Computed values

monoclinic Cl5 Cs2 Tl3 (C2/m), (100) surface, slab thickness = 6.7 Å
functional: r2SCAN meta-GGA
electron affinity χ: 1.63 eV

tetragonal Cd1 Se5 Sn4 (I4/m), (100) surface, slab thickness = 18.6 Å
functional: DFT (PBEsol)
electron affinity χ: 4.00 eV

rhombohedral ordered In0.5Ga1.5NAs (R3m), (11-20) surface, slab thickness = 3.6 Å
functional: r2SCAN meta-GGA
electron affinity χ: 3.63 eV

tetragonal ordered YOBr0.5I0.5 (P4mm), free-standing 2D crystal, number of layers: 2
functional: r2SCAN+D3(BJ)-ATM
electron affinity χ: 2.56 eV